Q: What does rev-vdW-DF2 give for the band of the Si-O stretch of OH bonded to Si (mixed with the bend of OH bonded to Si; motion of the slab's own bonds; the lower in wavenumber of 2 such; one mode per cell) at the reacting site before the step O-Hf(C5H5)2Cl* + H2O → O-Hf(C5H5)2(OH)* + HCl (earlier: HfCp2Cl2 binds at O-H and loses Cl as HCl) on hydroxylated α-cristobalite SiO2(101) (single silanols, 4.9 OH/nm²) (1.6 nm² per periodic cell) (remark: not checked against measurements)?
A: The infrared intensity (per cell, field normal to the surface) is 27 km/mol.